Calculated properties

We ran DFT-r2SCAN on orthorhombic CdNa2O4Si (Pmn21, #31) and found that its volume is 13.6 Å³/atom.
When hexagonal BaHgSn (P63/mmc, #194) (compare: mixture) is calculated with LDA against the same mixture, the LDA energy relative to the mixture of competing phases is -11 meV atom⁻¹.
When monoclinic Co2NaO4 (P21/m, #11) is calculated with r2SCAN+U, the magnetization M is 0.00 μ_B/atom.
We ran DFT-PBE on tetragonal Ba2CuNaO4 (I4/mmm, #139) and found that its volume is 16.4 Å³/atom.
We ran r2SCAN+rVV10 on CsTaI6 (C2/c) and found that its formation energy is -0.88 eV per atom.
We ran r2SCAN+U on Ba2NiReO6 (Fm-3m) and found that its formation energy is -2.40 eV per atom.
We ran DFT-r2SCAN on monoclinic Cr2F6LiNa (Pc, #7) and found that its maximum atomic magnetic moment μ_max is 3.09 Bohr magnetons, its magnetization is 0.00 T and its energy of the lowest non-ferromagnetic order relative to the ferromagnetic state is -0.7 meV per magnetic atom.
When tetragonal AsCrLaO (P4/nmm, #129) is calculated with DFT-r2SCAN, the ρ is 6.19 g/cm^3, the formation energy ΔE_cp relative to the most competing phases is -24 meV atom⁻¹, the cohesive energy E_c is 5.31 eV per atom and the density of states at the Fermi energy is 0.51 per eV per atom.